Computed values

rev-vdW-DF2 gives *CH<sub>2</sub>CHC(O)CHC → *CHCHC(O)CHC + *H over Ru(0001) a breaking C-H bond distance at the TS of 1.59 Å, a TS imaginary mode frequency with a frozen slab (absolute value) of 833 1/cm, a total net Bader charge of the adsorbed species in the TS geometry of -1.27 e and a ZPE correction to the forward barrier of -0.16 eV.
rev-vdW-DF2 predicts that the reaction cyclo[CCHCHCH(O)CHCH]* → cyclo[CCCHCH(O)CHCH]* + H* on Mo(110) has a breaking C-H bond distance at the TS of 1.50 Å, a TS imaginary mode frequency with a frozen slab (absolute value) of 993 1/cm, a total net Bader charge of the adsorbed species in the TS geometry of -2.12 e and a ZPE correction to the forward barrier of -0.12 eV.
rev-vdW-DF2 predicts that *CH<sub>2</sub>CHCHCH<sub>2</sub> → *CH<sub>2</sub>CHCCH<sub>2</sub> + *H over Ir(211) has a breaking C-H bond distance at the TS of 1.46 Å, a TS imaginary mode frequency with a frozen slab (absolute value) of 735 1/cm, a total net Bader charge of the adsorbed species in the TS geometry of -0.17 e and a ZPE correction to the forward barrier of -0.12 eV.
rev-vdW-DF2 predicts that *CH<sub>2</sub>CH → *CH<sub>2</sub>C + *H over Rh(111) has a breaking C-H bond distance at the TS of 1.48 Å, a TS imaginary mode frequency with a frozen slab (absolute value) of 676 1/cm, a total net Bader charge of the adsorbed species in the TS geometry of -0.25 e and a ZPE correction to the forward barrier of -0.09 eV.